First-principles data

FeCl$_4$ (iron tetrachloride) (space group No. 65) / SCAN+rVV10 / magnetic moment per atom: 0.00 μB/atom
Co1 Mn1 Ni1 Pt1 (space group No. 47), (001) in-plane biaxial strain of +0.75% / r2SCAN / magnetic moment per atom: 1.73 μB/atom
Au2 Co1 Ru1 (space group No. 119) / HSE12s / magnetic moment per atom: 1.17 μB/atom
Ni2 O8 V2 Zn1 (space group No. 64) / PBEsol+U / magnetic moment per atom: 0.31 μB/atom
Cl6 Li1 Mn1 (space group No. 12) / rVV10 / magnetic moment per atom: 0.25 μB/atom
Co4 Ga3 Ge1 (space group No. 123), +1% strain applied along the [110] axis / AM05 / magnetic moment per atom: 0.19 μB/atom
Cd2 Fe3 Si1 (space group No. 166), biaxially strained by +2.4% in the (0001) plane, cell otherwise fixed / LDA / magnetic moment per atom: 0.91 μB/atom
CdI2-type vanadium diiodide (space group No. 164), +3% strain applied along the [1$\bar{1}$00] axis / HSE06+D3 / magnetic moment per atom: 1.00 μB/atom